Computed values

hybrid DFT (HSE06) gives a defect pair of a nitrogen vacancy and a germanium-on-silicon substitution (V_N–Ge_Si) in beta-Si3N4 (space group P63/m) (charge 0, spin 1/2, on the N site with 3 Si at a mean 1.73 Å, about Cs symmetry, nucleus: N with 3 Si at 1.74 to 1.75 Å, 1.74 Å from the atom with the most spin) a smallest-magnitude principal value of the ¹⁴N hyperfine tensor of 11.7 MHz, a principal component of A(¹⁴N) with the second-largest magnitude of 11.9 MHz, a principal ¹⁴N hyperfine coupling constant of largest magnitude of 15.4 MHz and a core-polarization contribution to the ¹⁴N isotropic hyperfine coupling constant of -0.82 MHz.
hybrid DFT (HSE06) gives Ga on N's site in wurtzite GaN (space group P63mc) (charge +3, spin 1/2, about Cs symmetry, nucleus: N with 4 Ga at 1.85 to 1.97 Å, 3.49 Å from the atom with the most spin, mean of 2 alike) (remark: this charge is never the stable one) a smallest-magnitude principal value of the ¹⁴N hyperfine tensor of 4.97 MHz, a principal component of A(¹⁴N) with the second-largest magnitude of 5.03 MHz, a principal ¹⁴N hyperfine coupling constant of largest magnitude of 9.67 MHz and a core-polarization contribution to the ¹⁴N isotropic hyperfine coupling constant of -1.43 MHz.